Calculated properties

DFT (PBEsol) gives Ag substituting for Tl in Li2Tl in Cmcm (1 in 12) an energy of substitution of 0.36 eV.
DFT (PBEsol) predicts that Cl_F (site 1 of 3) in monoclinic sodium hexafluoroscandate (substitution level 1/24) has an energy of substitution of 2.52 eV.
DFT (PBEsol) gives Al_Si in Mg3Si2 in P4/mbm, tetragonal (substitution level 1/16) an energy of substitution of 0.46 eV.
PET-OMAD-S (machine-learned potential) predicts that Zr substituting for Y in LaYPd6 in P4/mmm (1 in 4) has an energy of substitution of -0.15 eV.
DFT (PBEsol) predicts that substitutional vanadium on the Ag site in α-silver gallium oxide in R-3m, rhombohedral (substitution level 1/7) has an energy of substitution of 0.30 eV.
PET-OMat-S (machine-learned potential) gives Si_B (site 2 of 2) in Ca4LuB3O10 in Cm, monoclinic (substitution level 1/6) an energy of substitution of 1.20 eV.
MS0 gives Cd_Zn in LaZnIn in P63mc, hexagonal (substitution level 1/8) (remark: doubtful: it includes the strain energy of another functional's geometry) an energy of substitution of -0.09 eV.
r2SCAN meta-GGA gives Ta_Sc (site 2 of 2) in MgSc4In3 in Pmma, orthorhombic (substitution level 1/16) an energy of substitution of 1.84 eV.
r2SCAN meta-GGA predicts that Cd_Ga (site 1 of 4) in In4Ga4SSe7 in Cm, monoclinic (substitution level 1/8) (remark: doubtful: it includes the strain energy of another functional's geometry) has an energy of substitution of 0.84 eV.
HSE06 hybrid DFT predicts that Mn_Ag (site 2 of 4) in Ag4HgGe2S7 in Cc, monoclinic (substitution level 1/8) has an energy of substitution of -0.86 eV.
HSE06 hybrid DFT gives Mn_Si in fluorite-type nickel disilicide (substitution level 1/16) an energy of substitution of -0.45 eV.
r2SCAN meta-GGA predicts that As_Si (site 1 of 2) in SrCaAuSi3 in Fmmm, orthorhombic (substitution level 1/12) has an energy of substitution of -0.18 eV.